Simulation summary

| crystal | space group | case | functional | result |
|---|---|---|---|---|
| monoclinic HfO2 | P21/c | Sr on Hf's site next to interstitial Cu, charge +2, spin 1/2, about C1 symmetry, nucleus: Cu with 4 O at 1.81 to 1.83 Å and 2 Hf at 2.58 to 2.59 Å, part of the defect, 3.7 Å from the atom with the most spin | HSE06 | N↑ − N↓ in the atom's Voronoi cell 0.000 electrons |
| 4H-SiC | P63mc | Cl on C's site next to vanadium (V, which isn't a vacancy) on Si's site, 4H polytype, charge 0, spin 1, on the quasi-cubic site of C and the quasi-cubic site of Si, about Cs symmetry, nucleus: Si with 4 C at 1.85 to 1.93 Å, 2.7 Å from the atom with the most spin | HSE06 | N↑ − N↓ in the atom's Voronoi cell 0.016 electrons; PAW-sphere s spin population of the atom 0.003 electrons; d-orbital spin population in the atom's PAW sphere 0.006 electrons |